| crystal | symmetry | system | method | remark | result | experiment |
|---|---|---|---|---|---|---|
| WMo4 | Fmmm | - | DFT (PBEsol) | - | electronic density of states near the Fermi level (within about 0.2 eV) 0.594 states/eV per atom | - |
| niobium nitride | Fm-3m | - | DFT (PBE) | - | electronic density of states near the Fermi level (within about 0.2 eV) 0.466 states/eV per atom; Fermi-surface average of vF 8.327 10⁵ m/s; energy relative to the WC-type phase 178.0 meV/atom | - |
| Mg6As3Bi | R-3m | - | WC | - | electronic density of states near the Fermi level (within about 0.2 eV) 0.130 states/eV per atom | - |
| Fe3Pt2Ni3 | P4mm | - | DFT (r2SCAN) | - | electronic density of states near the Fermi level (within about 0.2 eV) 0.619 states/eV per atom; spin polarisation of the electronic states near the Fermi level -54.30 %; maximum local spin moment 3.097 μ_B | - |
| full-Heusler MnCo2Si | - | - | DFT (PBEsol) | - | electronic density of states near the Fermi level (within about 0.2 eV) 0.300 states/eV per atom; Fermi-surface average of vF 5.208 10⁵ m/s; spin polarisation of the electronic states near the Fermi level 97.05 %; maximum local spin moment 2.935 μ_B | ordered moment = 3.6 μB (L21, for Mn) |
| TaNb3N4 | P-6m2 | +1.5% uniaxial strain along [0001] | optB86b-vdW | doubtful | electronic density of states near the Fermi level (within about 0.2 eV) 0.071 states/eV per atom | - |
| Ti2CN | R-3m | - | DFT (PBEsol) | - | electronic density of states near the Fermi level (within about 0.2 eV) 0.324 states/eV per atom; Fermi-surface average of vF 6.104 10⁵ m/s | - |
| Ga5PSb4 | P4/mmm | - | DFT (PBE) | doubtful | electronic density of states near the Fermi level (within about 0.2 eV) 0.477 states/eV per atom | - |